{"compound": "WO3", "space_group": "P4/nmm", "system": "(001) surface", "method": "r2SCAN meta-GGA", "remark": "the crystal distorts in a learned potential", "IE (semilocal DFT) [eV]": 7.86, "electron affinity χ from a semilocal functional [eV]": 6.92, "expt.": "WO3 (P21/c): electron affinity 6.4 eV"}
{"compound": "rutile GeO2", "space_group": "P42/mnm", "system": "(110)-oriented surface", "method": "r2SCAN meta-GGA", "IE (semilocal DFT) [eV]": 8.44, "electron affinity χ from a semilocal functional [eV]": 5.93}